DFT results

* diamond cubic Si [Fd3̄m], O–Au defect pair (Oᵢ–Au_Si), charge +1, Cs symmetry, local vibrational mode: the 2nd highest of 2, mostly of atoms other than the defect's O: r2SCAN meta-GGA ν_harm 605 1/cm, harmonic wavenumber for a supercell of 64 lattice sites with single-k-point sampling 602 1/cm, ¹⁸O-labelled mode wavenumber in the harmonic approximation (label replacing the ¹⁶O of the defect) 603 1/cm
* hydroxylated m-HfO₂(001) (7.6 μ-OH per nm²), loss peak (mostly the O-H stretch of hydrogen-bonded OH bonded to two Hf) in the infrared difference spectrum (after less before, reacting groups only, field normal to the surface, 20 cm-1 line width) of the step O-H* + HfCl4 → O-HfCl3* + HCl, 1.1 nm² supercell: r2SCAN+rVV10 (remark: such values missed their lab check in r2SCAN+rVV10; the product may have lower forms) ν̃_harm 3441 1/cm
* 4H-CSi, C–Sc defect pair (Cᵢ–Sc_Si), 4H polytype, charge +1, Cs symmetry, local vibrational mode: the only one, mainly a stretch of C-C: HSE06 at r2SCAN's lattice ν_harm 1833 1/cm
* alpha-Al₂O₃, Ga–C defect pair (GaAl–CAl), charge +1, C1 symmetry, local vibrational mode: the highest of 3: r2SCAN meta-GGA (remark: its lab check passed, but had no case like this) ν_harm 1407 1/cm, harmonic LVM frequency (defect carbon as ¹³C instead of ¹²C) 1366 1/cm, harmonic vibrational frequency with ¹⁸O substituted for ¹⁶O at an O site 1.29 Å from the defect C atom 1397 1/cm